Relaxed structures from a DFT study of interstitial Al at the C core of the basal 30° Shockley partial in SiC (P63mc)

They can include metastable forms and reference structures, such as a clean host or a free molecule. Learned potentials proposed many of the starting structures, and made any amorphous part.

The defect in the dipole's cell (AlC448Si448, charge +3), relaxed in r2SCAN:
897
Lattice="19.1785 -20.1684 -0.681 18.2296 20.1684 0.7312 0 0 12.3107" pbc="T T T"
C 20.727 -0.313 0.03
Si 17.13 0.305 0.039
Si 20.826 -2.203 0.148
C 15.362 -0.334 0.099
C 17.263 -17.959 0.183
Si 20.826 -17.332 0.188
C 20.879 -15.442 0.243
Si 19.11 -4.733 0.24
C 19.063 -2.836 0.172
C 24.454 -2.793 0.202
Si 15.486 -2.225 0.209
Si 26.237 -2.169 0.235
C 15.548 -15.435 0.28
Si 19.108 -14.808 0.255
C 19.136 -12.914 0.289
C 24.491 -12.92 0.309
Si 15.584 -12.286 0.325
Si 20.92 -12.289 0.289
C 15.59 -10.404 0.328
C 20.93 -10.398 0.303
Si 17.368 -9.773 0.305
Si 22.71 -9.764 0.323
C 17.361 -7.879 0.291
C 22.707 -7.861 0.319
Si 15.581 -7.262 0.309
Si 20.919 -7.247 0.289
C 15.561 -5.375 0.285
C 20.902 -5.353 0.251
Si 13.781 -4.751 0.33
Si 24.478 -4.703 0.285
C 13.731 -2.848 0.295
C 13.803 -12.904 0.366
Si 26.278 -12.302 0.352
C 10.255 -10.388 0.435
C 26.283 -10.401 0.379
Si 12.035 -9.771 0.383
Si 28.066 -9.772 0.442
C 12.032 -7.889 0.369
Si 10.255 -7.274 0.43
Si 26.283 -7.222 0.389
C 10.254 -5.397 0.447
C 26.283 -5.306 0.36
C 28.066 -7.858 0.469
Si 8.48 -4.773 0.521
Si 29.891 -4.711 0.531
Si 10.246 -2.304 0.507
C 10.215 -0.465 0.509
C 31.667 -5.351 0.585
C 8.484 -2.893 0.578
C 29.925 -2.797 0.584
C 3.221 -2.841 0.665
Si 5.001 -2.217 0.656
Si 31.745 -2.2 0.672
C 5.082 -0.321 0.744
Si 8.569 0.26 0.712
C 31.841 -0.299 0.813
Si 3.324 0.313 0.769
Si 35.416 0.321 0.826
Si 30.127 0.376 0.867
C 3.416 2.204 0.866
Si 7.001 2.81 0.933
C 8.791 2.147 0.981
C 30.206 2.246 1.013
Si 33.742 2.849 0.951
C 7.066 4.701 0.986
Si 5.281 5.348 0.958
Si 28.498 2.947 1.148
Si 10.667 5.306 1.095
Si 32.02 5.381 1.066
C 10.682 7.21 1.108
C 12.479 4.686 1.205
C 28.475 4.796 1.168
C 26.706 7.296 1.24
Si 12.467 7.851 1.187
Si 28.484 7.911 1.179
C 12.461 9.748 1.204
Si 24.925 10.408 1.235
C 24.93 12.289 1.232
Si 12.471 12.917 1.238
Al 11.445 0.722 1.279
C 24.998 2.268 1.336
Si 12.594 2.845 1.292
C 23.181 4.758 1.331
Si 16.078 5.348 1.313
Si 21.399 5.38 1.346
Si 26.703 5.425 1.251
C 16.05 7.241 1.271
C 21.383 7.267 1.311
Si 17.827 7.877 1.299
Si 23.151 7.904 1.289
C 17.815 9.764 1.289
C 23.149 9.78 1.271
Si 14.246 10.386 1.252
Si 19.594 10.401 1.293
C 14.249 12.288 1.274
C 19.601 12.293 1.301
Si 17.825 12.914 1.306
Si 23.158 12.915 1.276
C 17.849 14.804 1.336
C 23.176 14.798 1.307
Si 16.079 15.435 1.331
Si 21.41 15.434 1.339
C 14.346 2.179 1.409
C 19.709 2.214 1.434
Si 17.919 2.835 1.426
Si 23.211 2.878 1.387
C 17.865 4.723 1.354
C 16.126 17.332 1.39
Si 17.919 17.962 1.411
Si 19.811 0.319 1.545
Si 25.095 0.395 1.489
C 17.993 19.858 1.488
C 18.065 -0.326 1.579
C 23.385 -0.295 1.556
C 19.923 -17.96 1.713
Si 18.163 -17.328 1.73
C 16.401 -2.853 1.744
C 21.745 -2.821 1.707
Si 18.156 -2.217 1.696
Si 23.512 -2.189 1.707
Si 14.471 0.268 1.655
C 18.209 -15.44 1.788
Si 16.445 -14.803 1.819
Si 21.78 -14.811 1.793
C 21.811 -12.914 1.826
Si 18.249 -12.29 1.833
Si 23.597 -12.292 1.847
C 18.258 -10.403 1.841
Si 20.037 -9.769 1.84
C 20.033 -7.873 1.829
Si 18.249 -7.257 1.823
C 18.231 -5.368 1.79
C 23.586 -5.335 1.824
Si 16.446 -4.748 1.805
Si 21.786 -4.722 1.784
C 27.192 -2.742 1.838
C 16.467 -12.913 1.854
Si 12.922 -12.274 1.915
C 12.925 -10.4 1.912
C 23.606 -10.395 1.867
Si 14.704 -9.776 1.872
Si 25.388 -9.763 1.91
C 14.699 -7.889 1.857
C 25.387 -7.85 1.918
Si 12.921 -7.276 1.897
Si 23.597 -7.235 1.862
C 12.91 -5.396 1.889
Si 27.185 -4.681 1.909
Si 12.859 -2.271 1.877
Si 9.363 -9.769 1.983
C 9.363 -7.894 1.974
Si 7.589 -7.271 2.034
Si 28.965 -7.234 2.025
C 28.972 -5.321 2.041
Si 11.132 -4.788 1.985
C 11.106 -2.897 2.034
C 12.794 -0.431 1.959
C 7.597 -5.396 2.063
Si 5.834 -4.748 2.117
Si 32.579 -4.727 2.147
Si 29.017 -2.188 2.116
C 5.865 -2.855 2.179
C 32.621 -2.825 2.209
Si 7.643 -2.252 2.152
Si 2.345 -2.208 2.215
Si 34.427 -2.205 2.253
C 7.742 -0.355 2.265
C 2.415 -0.313 2.288
C 29.149 -0.274 2.349
C 34.502 -0.307 2.348
Si 0.661 0.318 2.308
Si 5.978 0.294 2.307
Si 32.753 0.334 2.376
C 6.098 2.185 2.444
Si 4.321 2.828 2.427
C 32.838 2.219 2.483
C 4.379 4.719 2.482
Si 7.976 5.321 2.548
Si 9.712 2.76 2.599
Si 31.103 2.875 2.557
C 9.777 4.655 2.607
C 31.12 4.752 2.609
C 8 7.226 2.575
Si 9.785 7.849 2.641
C 27.591 2.337 2.711
Si 29.368 5.419 2.694
C 13.369 7.218 2.739
C 29.37 7.29 2.705
C 9.784 9.752 2.67
Si 11.566 10.388 2.734
Si 27.604 0.542 2.759
C 11.573 2.076 2.79
C 25.822 4.794 2.812
Si 13.398 5.322 2.776
C 18.72 7.254 2.845
C 24.041 7.286 2.827
Si 15.153 7.862 2.797
Si 20.491 7.889 2.847
Si 25.813 7.912 2.785
C 15.139 9.754 2.798
C 20.484 9.772 2.831
C 25.813 9.781 2.766
Si 16.923 10.392 2.824
Si 22.26 10.407 2.814
C 11.567 12.297 2.762
C 16.928 12.289 2.839
C 22.267 12.294 2.817
Si 15.15 12.912 2.823
Si 20.493 12.917 2.841
C 22.359 2.231 2.944
Si 15.254 2.817 2.944
Si 25.819 2.938 2.854
C 15.19 4.704 2.852
C 20.527 4.736 2.896
Si 18.744 5.363 2.886
Si 24.044 5.407 2.855
C 15.173 14.806 2.853
C 20.515 14.803 2.871
Si 18.747 15.435 2.884
C 18.791 17.33 2.94
C 17.048 2.199 2.976
Si 20.575 2.851 2.96
C 20.715 -0.314 3.102
C 26.039 -0.267 3.085
Si 17.185 0.301 3.108
Si 22.452 0.339 3.068
C 19.063 -2.838 3.248
Si 20.822 -2.204 3.225
C 15.462 -0.349 3.163
C 17.261 -17.957 3.258
Si 20.823 -17.331 3.266
C 20.878 -15.441 3.321
Si 19.107 -14.808 3.333
C 20.902 -5.356 3.329
Si 19.11 -4.735 3.317
C 24.446 -2.795 3.282
Si 15.519 -2.242 3.284
Si 26.227 -2.167 3.32
C 15.546 -15.434 3.356
C 13.802 -12.904 3.443
C 19.135 -12.914 3.367
C 24.493 -12.922 3.386
Si 15.584 -12.288 3.402
Si 20.92 -12.29 3.367
C 15.592 -10.408 3.404
C 20.929 -10.399 3.381
Si 17.371 -9.777 3.383
Si 22.71 -9.765 3.401
C 12.034 -7.899 3.446
C 17.369 -7.887 3.368
C 22.707 -7.863 3.397
Si 15.591 -7.274 3.386
Si 20.919 -7.249 3.366
C 15.581 -5.393 3.362
C 26.28 -5.307 3.44
Si 13.803 -4.789 3.411
Si 24.475 -4.704 3.365
C 13.781 -2.913 3.379
C 10.254 -10.39 3.512
C 26.284 -10.404 3.457
Si 12.036 -9.777 3.459
Si 28.067 -9.773 3.52
C 28.066 -7.858 3.546
Si 10.252 -7.296 3.504
Si 26.282 -7.223 3.468
C 10.249 -5.431 3.522
Si 11.884 0.097 3.516
Si 8.478 -4.794 3.603
Si 29.889 -4.704 3.612
Si 10.243 -2.35 3.644
C 31.666 -5.348 3.663
C 8.479 -2.914 3.67
C 3.211 -2.844 3.741
C 29.918 -2.789 3.666
Si 4.987 -2.22 3.732
Si 31.739 -2.195 3.752
C 5.051 -0.324 3.811
Si 3.306 0.314 3.84
C 31.825 -0.294 3.893
Si 8.591 0.255 3.866
Si 35.414 0.322 3.9
C 3.411 2.204 3.945
Si 30.099 0.38 3.988
Si 7.014 2.805 4.017
Si 33.739 2.85 4.028
Si 5.286 5.346 4.037
C 8.805 2.137 4.076
C 30.193 2.253 4.094
C 7.072 4.696 4.066
Si 32.019 5.381 4.144
Si 7.103 7.861 4.112
C 10.231 -0.522 4.233
Si 28.477 2.952 4.249
C 28.476 4.806 4.244
Si 10.689 5.294 4.179
C 10.687 7.205 4.186
C 12.492 4.652 4.284
Si 26.702 5.428 4.331
C 16.05 7.24 4.348
C 26.704 7.299 4.317
Si 12.468 7.849 4.265
Si 28.483 7.911 4.255
C 12.462 9.748 4.28
C 23.147 9.78 4.349
Si 14.246 10.386 4.33
Si 24.924 10.405 4.313
C 24.928 12.285 4.311
Si 12.47 12.919 4.316
C 24.987 2.261 4.414
Si 12.555 2.761 4.388
C 17.866 4.723 4.432
C 23.178 4.757 4.409
Si 16.079 5.347 4.393
Si 21.398 5.379 4.425
C 21.381 7.267 4.389
Si 17.827 7.876 4.376
Si 23.149 7.904 4.368
C 17.815 9.764 4.366
Si 19.594 10.401 4.371
C 14.249 12.289 4.352
C 19.601 12.293 4.379
Si 17.825 12.914 4.383
Si 23.156 12.912 4.353
C 17.848 14.804 4.413
C 23.171 14.794 4.383
Si 16.079 15.435 4.408
Si 21.406 15.432 4.416
C 14.365 2.164 4.478
C 19.714 2.214 4.515
Si 17.925 2.835 4.506
Si 23.21 2.875 4.466
C 16.125 17.332 4.464
Si 17.918 17.962 4.487
C 23.351 -0.294 4.619
Si 19.821 0.318 4.63
Si 25.07 0.374 4.57
C 17.99 19.858 4.563
C 18.082 -0.326 4.669
Si 14.596 0.27 4.686
C 19.92 -17.96 4.79
Si 18.161 -17.328 4.807
C 16.414 -2.858 4.829
C 21.736 -2.824 4.784
Si 18.166 -2.218 4.779
Si 23.5 -2.185 4.783
C 18.207 -15.44 4.865
Si 16.443 -14.803 4.897
Si 21.78 -14.81 4.871
C 16.466 -12.913 4.933
C 21.811 -12.914 4.904
Si 18.249 -12.291 4.912
Si 23.599 -12.294 4.925
C 18.259 -10.405 4.92
C 23.606 -10.397 4.945
Si 20.038 -9.771 4.918
C 14.71 -7.902 4.935
C 20.034 -7.875 4.907
Si 18.252 -7.26 4.902
Si 23.596 -7.237 4.94
C 18.236 -5.371 4.87
C 23.584 -5.338 4.902
Si 16.453 -4.753 4.885
Si 21.784 -4.723 4.862
C 27.191 -2.74 4.914
Si 12.911 -2.328 4.928
C 12.927 -0.43 4.874
Si 12.923 -12.272 4.994
C 12.927 -10.399 4.991
Si 14.709 -9.782 4.951
Si 25.389 -9.764 4.988
C 25.387 -7.85 4.997
Si 12.933 -7.301 4.975
C 12.936 -5.439 4.967
Si 11.162 -4.858 5.045
Si 27.186 -4.675 4.988
Si 9.363 -9.771 5.064
C 9.363 -7.896 5.057
Si 7.587 -7.276 5.114
Si 28.965 -7.232 5.102
C 7.591 -5.403 5.142
C 28.972 -5.321 5.119
C 11.185 -3.026 5.065
Si 5.827 -4.754 5.194
Si 32.581 -4.727 5.224
Si 7.602 -2.253 5.22
Si 29.015 -2.16 5.208
C 5.842 -2.866 5.253
C 32.626 -2.826 5.282
Si 2.344 -2.209 5.293
Si 34.429 -2.204 5.328
C 7.613 -0.356 5.313
C 2.414 -0.313 5.368
C 34.509 -0.307 5.42
Si 0.659 0.318 5.386
Si 5.917 0.301 5.374
Si 32.764 0.335 5.449
C 29.14 -0.258 5.474
C 6.09 2.188 5.519
Si 4.319 2.832 5.504
C 32.839 2.221 5.558
Si 31.1 2.876 5.634
C 4.379 4.721 5.559
Si 7.992 5.311 5.625
Si 9.79 2.738 5.669
C 9.792 4.648 5.685
C 31.121 4.755 5.686
C 8.004 7.221 5.653
Si 9.787 7.847 5.718
C 9.784 9.752 5.746
C 27.583 2.377 5.783
Si 13.395 5.319 5.847
Si 29.371 5.429 5.767
C 13.37 7.219 5.813
C 29.372 7.298 5.782
C 25.813 9.782 5.845
Si 11.567 10.387 5.811
C 11.568 12.297 5.839
C 11.642 2.132 5.902
Si 25.828 2.942 5.919
C 15.19 4.704 5.929
C 25.817 4.802 5.888
Si 24.043 5.41 5.932
C 18.719 7.254 5.924
C 24.038 7.288 5.905
Si 15.152 7.862 5.875
Si 20.491 7.888 5.925
Si 25.812 7.913 5.863
C 15.14 9.754 5.875
C 20.484 9.772 5.909
Si 16.923 10.392 5.902
Si 22.26 10.407 5.893
C 16.928 12.289 5.916
C 22.267 12.294 5.896
Si 15.151 12.912 5.901
Si 20.493 12.916 5.919
C 15.174 14.806 5.93
C 20.514 14.802 5.95
C 10.252 -0.53 5.955
C 22.361 2.23 6.026
Si 15.251 2.817 6.018
Si 20.576 2.85 6.042
C 20.527 4.736 5.976
Si 18.744 5.362 5.966
Si 18.746 15.435 5.962
C 18.789 17.33 6.017
C 25.946 -0.286 6.091
Si 22.454 0.337 6.147
Si 27.58 0.56 6.14
C 17.049 2.2 6.054
C 15.463 -0.346 6.249
C 20.718 -0.314 6.192
Si 11.89 0.244 6.216
Si 17.192 0.304 6.196
C 17.261 -17.958 6.335
Si 20.822 -17.331 6.343
C 19.065 -2.838 6.332
Si 20.824 -2.205 6.307
C 15.546 -15.434 6.434
C 20.877 -15.442 6.398
Si 19.106 -14.808 6.41
C 19.135 -12.914 6.445
Si 20.92 -12.29 6.445
C 17.369 -7.886 6.448
Si 20.92 -7.249 6.445
C 15.581 -5.391 6.442
C 20.903 -5.356 6.408
Si 19.112 -4.736 6.398
Si 24.472 -4.705 6.442
C 24.433 -2.803 6.356
Si 15.528 -2.24 6.365
Si 26.204 -2.15 6.375
C 13.801 -12.902 6.522
C 24.496 -12.926 6.464
Si 15.584 -12.288 6.482
C 15.592 -10.407 6.486
C 20.93 -10.399 6.459
C 26.285 -10.404 6.533
Si 12.036 -9.777 6.54
Si 17.371 -9.777 6.462
Si 22.71 -9.765 6.478
C 12.033 -7.899 6.526
C 22.707 -7.863 6.476
Si 15.591 -7.273 6.465
Si 26.283 -7.22 6.546
C 26.28 -5.303 6.518
Si 13.803 -4.789 6.487
C 13.786 -2.905 6.458
Si 10.26 -2.336 6.529
C 10.254 -10.39 6.593
Si 28.067 -9.772 6.596
C 28.066 -7.857 6.623
Si 10.253 -7.29 6.589
C 10.251 -5.421 6.6
C 31.67 -5.351 6.74
Si 8.481 -4.785 6.669
Si 29.895 -4.706 6.686
C 8.491 -2.905 6.712
C 29.934 -2.799 6.738
C 3.211 -2.844 6.821
Si 4.987 -2.221 6.811
Si 31.752 -2.195 6.827
Si 8.653 0.241 6.767
C 5.047 -0.326 6.898
Si 3.304 0.313 6.926
C 31.872 -0.297 6.967
Si 35.414 0.321 6.978
Si 30.147 0.354 7.038
C 3.41 2.204 7.021
C 8.841 2.114 7.129
Si 7.035 2.789 7.083
Si 33.74 2.849 7.104
C 7.082 4.686 7.14
Si 5.292 5.34 7.112
C 30.199 2.247 7.168
Si 32.018 5.382 7.221
Si 7.104 7.86 7.187
Si 28.484 2.985 7.298
C 28.487 4.832 7.321
Si 10.693 5.302 7.255
C 10.686 7.212 7.264
Si 12.469 7.848 7.342
Si 28.484 7.911 7.335
Si 12.548 2.809 7.444
C 12.499 4.691 7.374
Si 26.706 5.432 7.404
C 16.048 7.241 7.427
C 26.705 7.302 7.395
Si 23.15 7.904 7.446
C 12.463 9.748 7.358
C 17.815 9.763 7.444
C 23.148 9.78 7.428
Si 14.247 10.386 7.407
Si 19.594 10.4 7.449
Si 24.924 10.406 7.393
C 14.251 12.288 7.429
C 24.929 12.286 7.392
Si 12.472 12.918 7.393
Si 23.156 12.912 7.433
C 25 2.255 7.49
Si 23.22 2.873 7.543
C 17.863 4.723 7.512
C 23.181 4.755 7.488
Si 16.075 5.346 7.472
Si 21.4 5.378 7.503
C 21.382 7.266 7.467
Si 17.825 7.876 7.455
C 19.601 12.293 7.457
Si 17.825 12.914 7.461
C 17.849 14.804 7.491
C 23.172 14.794 7.465
Si 16.079 15.435 7.485
Si 21.406 15.432 7.495
C 16.124 17.333 7.542
Si 25.073 0.362 7.63
C 14.356 2.185 7.555
C 19.71 2.214 7.596
Si 17.918 2.835 7.587
Si 17.917 17.962 7.565
C 17.989 19.858 7.642
C 12.781 -0.384 7.738
C 23.355 -0.298 7.715
Si 14.522 0.291 7.731
Si 19.819 0.32 7.716
C 18.076 -0.324 7.757
C 19.921 -17.96 7.868
Si 18.161 -17.329 7.885
C 18.208 -15.441 7.943
Si 21.781 -14.813 7.946
C 18.234 -5.369 7.949
Si 21.784 -4.723 7.941
C 16.411 -2.852 7.912
C 21.738 -2.824 7.867
Si 18.165 -2.216 7.861
Si 23.503 -2.188 7.863
Si 16.444 -14.803 7.975
C 16.466 -12.914 8.011
C 21.812 -12.915 7.981
Si 18.249 -12.29 7.99
Si 23.598 -12.293 8.001
C 18.259 -10.404 7.999
C 23.606 -10.396 8.022
Si 14.704 -9.774 8.029
Si 20.037 -9.77 7.996
C 14.698 -7.887 8.012
C 20.033 -7.874 7.986
Si 18.251 -7.258 7.981
Si 23.596 -7.235 8.019
C 12.905 -5.395 8.04
C 23.585 -5.336 7.983
Si 16.451 -4.748 7.965
C 27.206 -2.721 7.981
Si 12.867 -2.269 7.963
Si 12.923 -12.27 8.074
C 12.926 -10.397 8.071
Si 9.363 -9.768 8.143
Si 25.389 -9.762 8.064
C 9.363 -7.891 8.137
C 25.387 -7.849 8.073
Si 12.917 -7.276 8.052
Si 11.13 -4.769 8.115
Si 27.191 -4.665 8.06
C 11.104 -2.856 8.117
Si 7.59 -7.267 8.193
Si 28.965 -7.231 8.179
C 7.6 -5.389 8.219
C 28.975 -5.32 8.195
Si 5.835 -4.747 8.27
Si 32.582 -4.728 8.302
C 5.868 -2.855 8.325
Si 7.647 -2.248 8.28
Si 29.051 -2.17 8.279
C 7.754 -0.356 8.336
C 32.628 -2.827 8.364
Si 2.344 -2.208 8.372
Si 34.431 -2.205 8.408
C 2.41 -0.313 8.448
Si 5.985 0.292 8.422
C 34.517 -0.308 8.505
Si 0.658 0.318 8.466
Si 32.772 0.331 8.532
Si 27.647 0.555 8.518
C 29.279 -0.293 8.575
C 6.104 2.181 8.586
C 32.844 2.219 8.637
Si 4.325 2.825 8.575
C 4.382 4.717 8.634
Si 9.775 2.738 8.732
Si 31.104 2.873 8.704
Si 7.989 5.315 8.7
C 8.002 7.224 8.73
C 9.786 4.651 8.758
C 31.122 4.753 8.765
Si 29.373 5.429 8.849
Si 9.785 7.851 8.793
C 9.784 9.755 8.824
C 27.624 2.373 8.864
Si 13.39 5.327 8.928
C 13.37 7.226 8.898
C 29.373 7.298 8.866
Si 25.814 7.912 8.94
C 25.814 9.782 8.924
Si 11.567 10.388 8.888
C 11.568 12.297 8.916
C 11.632 2.162 8.953
Si 25.854 2.933 8.989
C 15.184 4.708 9.012
C 25.827 4.796 8.963
Si 18.743 5.362 9.044
Si 24.05 5.406 9.008
C 18.719 7.254 9.002
C 24.042 7.286 8.982
Si 15.151 7.864 8.954
Si 20.491 7.888 9.002
C 15.141 9.755 8.953
C 20.484 9.772 8.987
Si 16.923 10.393 8.98
Si 22.26 10.407 8.971
C 16.929 12.289 8.994
C 22.266 12.294 8.975
Si 15.152 12.912 8.978
Si 20.493 12.917 8.998
C 15.175 14.806 9.009
C 20.514 14.803 9.028
Si 18.747 15.435 9.041
Si 11.873 0.283 9.132
C 17.033 2.202 9.135
C 22.363 2.23 9.104
Si 15.235 2.819 9.097
Si 20.576 2.85 9.119
C 20.527 4.736 9.054
C 18.789 17.33 9.096
C 26.079 -0.245 9.201
Si 22.46 0.339 9.231
C 15.396 -0.333 9.312
C 20.72 -0.313 9.278
Si 17.149 0.305 9.266
C 17.263 -17.959 9.415
Si 20.826 -17.332 9.419
C 19.062 -2.836 9.414
C 24.456 -2.788 9.431
Si 15.499 -2.228 9.434
Si 20.824 -2.204 9.387
C 15.547 -15.435 9.513
C 20.879 -15.442 9.475
Si 19.107 -14.809 9.487
C 19.136 -12.915 9.523
C 24.491 -12.92 9.541
Si 20.92 -12.29 9.522
C 20.93 -10.398 9.537
Si 17.369 -9.774 9.539
C 17.364 -7.882 9.524
Si 15.585 -7.265 9.542
Si 20.919 -7.247 9.524
C 15.569 -5.382 9.517
C 20.901 -5.354 9.488
Si 19.11 -4.733 9.477
Si 24.48 -4.697 9.517
C 13.754 -2.881 9.506
Si 26.239 -2.135 9.452
C 13.802 -12.903 9.6
Si 15.584 -12.286 9.559
Si 26.279 -12.304 9.582
C 15.59 -10.403 9.562
C 26.284 -10.401 9.61
Si 12.035 -9.769 9.617
Si 22.71 -9.764 9.556
C 12.032 -7.887 9.603
C 22.706 -7.862 9.554
Si 26.284 -7.219 9.621
C 26.284 -5.302 9.591
Si 13.79 -4.766 9.556
C 10.255 -10.387 9.672
Si 28.067 -9.771 9.673
C 28.066 -7.857 9.7
Si 10.255 -7.271 9.66
C 10.255 -5.391 9.672
Si 10.254 -2.269 9.714
C 31.671 -5.354 9.818
Si 8.486 -4.764 9.752
Si 29.896 -4.714 9.765
C 8.495 -2.874 9.805
C 29.937 -2.811 9.823
C 10.284 -0.375 9.797
C 3.22 -2.841 9.895
Si 5.001 -2.218 9.883
Si 31.755 -2.197 9.909
Si 8.586 0.286 9.916
C 5.079 -0.322 9.954
Si 3.321 0.313 9.991
C 31.875 -0.299 10.061
Si 35.418 0.32 10.06
Si 30.152 0.36 10.095
C 3.416 2.203 10.096
C 8.79 2.16 10.2
C 30.217 2.241 10.25
Si 7.008 2.815 10.156
Si 33.742 2.848 10.182
C 7.067 4.704 10.216
Si 5.283 5.349 10.188
Si 10.683 5.306 10.328
Si 32.02 5.381 10.298
C 10.683 7.214 10.341
Si 28.506 2.951 10.362
C 28.485 4.806 10.405
Si 12.466 7.854 10.419
Si 28.485 7.912 10.414
C 12.462 9.751 10.436
Si 12.517 2.789 10.514
C 12.484 4.68 10.458
Si 16.076 5.347 10.548
Si 26.71 5.425 10.48
C 16.049 7.242 10.505
C 21.383 7.267 10.544
C 26.707 7.297 10.473
Si 17.826 7.877 10.532
Si 23.151 7.904 10.522
C 17.815 9.764 10.522
C 23.149 9.78 10.505
Si 14.247 10.387 10.485
Si 19.594 10.401 10.526
Si 24.925 10.408 10.47
C 14.251 12.288 10.507
C 19.601 12.293 10.535
C 24.929 12.289 10.468
Si 12.472 12.916 10.47
Si 17.826 12.914 10.539
Si 23.157 12.915 10.51
C 23.175 14.798 10.539
C 14.328 2.188 10.646
C 25.005 2.271 10.563
Si 23.218 2.877 10.617
C 17.863 4.722 10.589
C 23.183 4.757 10.563
Si 21.401 5.379 10.579
C 17.849 14.804 10.569
Si 16.08 15.435 10.564
Si 21.409 15.434 10.571
C 16.126 17.332 10.623
Si 17.919 17.962 10.645
Si 25.118 0.397 10.682
C 19.706 2.213 10.672
Si 17.915 2.834 10.662
C 17.994 19.857 10.724
C 12.77 -0.386 10.759
C 18.046 -0.323 10.829
C 23.4 -0.292 10.79
Si 14.47 0.294 10.835
Si 19.803 0.319 10.791
C 19.925 -17.961 10.946
C 21.749 -2.819 10.942
Si 18.149 -2.214 10.936
Si 23.519 -2.186 10.937
Si 18.164 -17.329 10.964
C 18.209 -15.441 11.021
Si 21.779 -14.81 11.025
C 18.226 -5.365 11.026
Si 16.44 -4.741 11.041
Si 21.788 -4.72 11.017
C 16.388 -2.844 10.985
Si 12.859 -2.256 11.037
Si 16.445 -14.803 11.052
C 16.467 -12.913 11.088
C 21.81 -12.913 11.059
Si 18.249 -12.289 11.067
Si 23.597 -12.291 11.079
C 12.925 -10.396 11.147
C 18.258 -10.402 11.076
C 23.606 -10.394 11.1
Si 14.703 -9.773 11.106
Si 20.036 -9.769 11.073
Si 25.389 -9.762 11.141
C 14.699 -7.887 11.09
C 20.03 -7.872 11.063
Si 12.922 -7.271 11.13
Si 18.246 -7.255 11.057
Si 23.598 -7.234 11.095
C 12.913 -5.392 11.118
C 23.588 -5.333 11.057
Si 27.188 -4.675 11.138
C 27.2 -2.734 11.064
Si 12.923 -12.271 11.151
Si 9.364 -9.762 11.218
C 9.366 -7.881 11.21
C 25.388 -7.848 11.15
Si 11.138 -4.78 11.203
C 11.12 -2.905 11.229
Si 7.59 -7.264 11.267
Si 28.965 -7.234 11.258
C 7.599 -5.386 11.293
C 28.973 -5.324 11.274
Si 5.834 -4.745 11.348
Si 29.027 -2.187 11.342
Si 32.582 -4.73 11.38
C 5.862 -2.855 11.406
C 32.628 -2.83 11.445
Si 2.352 -2.208 11.449
Si 7.631 -2.235 11.373
C 7.684 -0.338 11.449
Si 11.131 0.116 11.369
Si 34.431 -2.206 11.488
C 2.43 -0.312 11.523
Si 0.668 0.317 11.543
Si 5.955 0.302 11.515
C 29.179 -0.279 11.583
C 34.516 -0.309 11.587
Si 32.773 0.331 11.608
C 6.092 2.193 11.668
C 32.847 2.218 11.718
Si 4.319 2.832 11.655
C 4.377 4.722 11.713
Si 9.697 2.785 11.8
Si 31.111 2.874 11.78
C 9.764 4.674 11.836
C 31.123 4.752 11.844
Si 7.97 5.33 11.778
C 7.996 7.232 11.808
Si 27.621 0.541 11.9
C 27.602 2.336 11.932
Si 29.372 5.421 11.924
C 29.372 7.291 11.943
Si 9.782 7.852 11.871
C 9.783 9.755 11.902
C 11.501 2.075 11.975
C 25.826 4.794 12.042
Si 13.395 5.333 11.99
C 13.369 7.227 11.974
Si 15.153 7.865 12.031
Si 25.816 7.913 12.017
C 15.14 9.756 12.031
C 25.816 9.784 12
Si 11.566 10.389 11.966
Si 22.26 10.408 12.048
C 11.568 12.297 11.995
Si 25.829 2.938 12.074
C 15.184 4.707 12.089
C 20.529 4.736 12.13
Si 18.745 5.362 12.119
Si 24.047 5.408 12.086
C 18.72 7.254 12.079
C 24.043 7.286 12.06
Si 20.492 7.889 12.08
C 20.484 9.772 12.064
Si 16.924 10.393 12.057
C 16.929 12.289 12.072
C 22.267 12.296 12.051
Si 15.151 12.911 12.056
Si 20.494 12.918 12.075
C 15.175 14.805 12.087
C 20.516 14.804 12.105
Si 18.748 15.436 12.118
C 17.032 2.201 12.211
C 22.365 2.231 12.177
Si 15.239 2.818 12.167
Si 20.576 2.85 12.193
C 18.794 17.331 12.174
C 26.069 -0.263 12.324
Si 22.47 0.341 12.3
